First-principles data

Q: What does BEEF-vdW give for Ru<sub>3</sub>InSiGe (I4/mmm)?
A: The energy of formation is -0.27 eV per atom.

Task: estimate the vdW-DF-cx result for B<sub>3</sub>AlN<sub>3</sub>As (Pm) (remark: doubtful: it includes the strain energy of another functional's geometry).
Answer: energy of formation -0.61 eV per atom